Calculated properties

Cr + Xe system (two neutral atoms in free space), lowest electronic state found, relative to the separate atoms by scalar-relativistic r2SCAN (remark: not checked against measurements) => interaction energy (2.2 Å apart) 1.980 eV, interaction energy (2.4 Å apart) 0.907 eV, interaction energy (2.6 Å apart) 0.411 eV, interaction energy (2.8 Å apart) 0.180 eV, interaction energy (3 Å apart) 0.072 eV, interaction energy (3.25 Å apart) 0.011 eV
an isolated pair of neutral Kr and Mo atoms, lowest electronic state found, relative to the separate atoms by scalar-relativistic r2SCAN (remark: not checked against measurements) => interaction energy (0.3 Å apart) 9430.2 eV, interaction energy (0.35 Å apart) 6290.6 eV, interaction energy (0.4 Å apart) 4411.4 eV, interaction energy (0.45 Å apart) 3211.2 eV, interaction energy (0.5 Å apart) 2297.0 eV, interaction energy (0.6 Å apart) 1243.4 eV
an isolated pair of neutral H and Kr atoms, lowest electronic state found, relative to the separate atoms by scalar-relativistic r2SCAN (remark: not checked against measurements) => interaction energy (0.25 Å apart) 468.6 eV, interaction energy (0.3 Å apart) 314.5 eV, interaction energy (0.35 Å apart) 223.5 eV, interaction energy (0.4 Å apart) 165.4 eV, interaction energy (0.45 Å apart) 125.4 eV, interaction energy (0.5 Å apart) 96.41 eV
an isolated pair of neutral Mg and Xe atoms, lowest electronic state found, relative to the separate atoms by scalar-relativistic LDA (remark: not checked against measurements) => interaction energy (0.2 Å apart) 11261.4 eV, interaction energy (0.25 Å apart) 6947.5 eV, interaction energy (0.3 Å apart) 4626.7 eV, interaction energy (0.35 Å apart) 3216.0 eV, interaction energy (0.4 Å apart) 2274.7 eV, interaction energy (0.45 Å apart) 1647.9 eV
Al + Ge system (two neutral atoms in free space), lowest electronic state found, relative to the separate atoms by scalar-relativistic Hartree-Fock (remark: not checked against measurements) => interaction energy (1.8 Å apart) 2.596 eV, interaction energy (2 Å apart) 0.032 eV, interaction energy (2.2 Å apart) -1.113 eV
an isolated pair of neutral B and Rb atoms, lowest electronic state found, relative to the separate atoms by scalar-relativistic Hartree-Fock (remark: not checked against measurements) => interaction energy (0.4 Å apart) 815.1 eV, interaction energy (0.45 Å apart) 593.7 eV, interaction energy (0.5 Å apart) 443.0 eV, interaction energy (0.6 Å apart) 264.4 eV, interaction energy (0.7 Å apart) 168.9 eV, interaction energy (0.8 Å apart) 110.8 eV
I + Hf system (two neutral atoms in free space), lowest electronic state found, relative to the separate atoms by scalar-relativistic Hartree-Fock (remark: not checked against measurements) => interaction energy (0.9 Å apart) 469.2 eV, interaction energy (1 Å apart) 304.6 eV
Na + Kr system (two neutral atoms in free space), lowest electronic state found, relative to the separate atoms by scalar-relativistic r2SCAN (remark: not checked against measurements) => interaction energy (0.5 Å apart) 831.5 eV, interaction energy (0.6 Å apart) 489.4 eV, interaction energy (0.7 Å apart) 289.2 eV, interaction energy (0.8 Å apart) 176.0 eV, interaction energy (0.9 Å apart) 112.8 eV, interaction energy (1 Å apart) 76.20 eV
Mg + Lu system (two neutral atoms in free space), lowest electronic state found, relative to the separate atoms by scalar-relativistic ωB97M-V (remark: not checked against measurements) => interaction energy (0.25 Å apart) 8134.5 eV, interaction energy (0.3 Å apart) 5185.2 eV, interaction energy (0.35 Å apart) 3433.3 eV, interaction energy (0.4 Å apart) 2372.1 eV, interaction energy (0.45 Å apart) 1693.2 eV, interaction energy (0.5 Å apart) 1232.0 eV
Co + Br system (two neutral atoms in free space), lowest electronic state found, relative to the separate atoms by scalar-relativistic ωB97M-V (remark: not checked against measurements) => interaction energy (1.2 Å apart) 39.28 eV, interaction energy (1.3 Å apart) 24.05 eV, interaction energy (1.4 Å apart) 14.27 eV, interaction energy (1.5 Å apart) 7.840 eV, interaction energy (1.6 Å apart) 3.544 eV, interaction energy (1.8 Å apart) -0.990 eV
As + In system (two neutral atoms in free space), lowest electronic state found, relative to the separate atoms by scalar-relativistic PBE0 (remark: not checked against measurements) => interaction energy (0.7 Å apart) 778.1 eV, interaction energy (0.8 Å apart) 478.7 eV, interaction energy (0.9 Å apart) 292.5 eV, interaction energy (1 Å apart) 179.0 eV, interaction energy (1.1 Å apart) 111.2 eV, interaction energy (1.2 Å apart) 70.30 eV
an isolated pair of neutral Te and I atoms, lowest electronic state found, relative to the separate atoms by scalar-relativistic r2SCAN (remark: not checked against measurements) => interaction energy (1.4 Å apart) 68.05 eV, interaction energy (1.5 Å apart) 46.80 eV, interaction energy (1.6 Å apart) 31.74 eV, interaction energy (1.8 Å apart) 13.39 eV, interaction energy (2 Å apart) 4.302 eV, interaction energy (2.2 Å apart) 0.059 eV
H + Co system (two neutral atoms in free space), lowest electronic state found, relative to the separate atoms by scalar-relativistic MP2 (remark: not checked against measurements) => interaction energy (0.25 Å apart) 395.1 eV, interaction energy (0.3 Å apart) 256.8 eV, interaction energy (0.35 Å apart) 171.5 eV, interaction energy (0.4 Å apart) 117.3 eV, interaction energy (0.45 Å apart) 82.15 eV, interaction energy (0.5 Å apart) 58.66 eV
Al + Ca system (two neutral atoms in free space), lowest electronic state found, relative to the separate atoms by scalar-relativistic PBE0 (remark: not checked against measurements) => interaction energy (1.6 Å apart) 9.021 eV, interaction energy (1.8 Å apart) 4.916 eV, interaction energy (2 Å apart) 2.419 eV, interaction energy (2.2 Å apart) 0.924 eV, interaction energy (2.4 Å apart) 0.112 eV, interaction energy (2.6 Å apart) -0.237 eV
Ni + Hf system (two neutral atoms in free space), lowest electronic state found, relative to the separate atoms by scalar-relativistic LDA (remark: not checked against measurements) => interaction energy (0.3 Å apart) 10939.1 eV, interaction energy (0.35 Å apart) 7212.4 eV, interaction energy (0.4 Å apart) 4848.1 eV, interaction energy (0.45 Å apart) 3363.4 eV, interaction energy (0.5 Å apart) 2399.8 eV, interaction energy (0.6 Å apart) 1281.5 eV
an isolated pair of neutral Rh and Pb atoms, lowest electronic state found, relative to the separate atoms by scalar-relativistic LDA (remark: not checked against measurements; lacks spin-orbit coupling, which matters here) => interaction energy (1.8 Å apart) 3.971 eV, interaction energy (2 Å apart) -1.883 eV, interaction energy (2.2 Å apart) -3.985 eV, interaction energy (2.4 Å apart) -4.419 eV